Simulation summary

| formula | symmetry | theory | net magnetization [Bohr magnetons per atom] |
|---|---|---|---|
| ZnHf6N3 | P21/m | r²SCAN | 0.00 |
| Mg2CdTe3 | P42/mnm | r²SCAN+rVV10 | 0.00 |
| NbSiO<sub>4</sub> | I4<sub>1</sub>/amd, tetragonal | r²SCAN | 0.00 |
| Ba<sub>9</sub>Pd<sub>6</sub>O<sub>2</sub> | R-3, rhombohedral | r²SCAN | 0.00 |